Formula	Symmetry	Theory	Total magnetic moment per atom [μB per atom]
hexagonal BCa₃O₃Sb	P6₃/mmc	r²SCAN	0.00